First-principles data

SrMg2Au2Pb2 in R-3m / optB88-vdW (remark: doubtful: it includes the strain energy of another functional's geometry) / formation energy: -0.4 eV/atom
orthorhombic magnesium cadmium mercury telluride MgCd2Hg2Te5 in Imm2, (001) biaxial strain, ε = +4.5% / PET-OMat-S (machine-learned potential) / energy relative to the unstrained cell: 14.96 meV/atom / mean in-plane stress, positive in tension: 1.374 GPa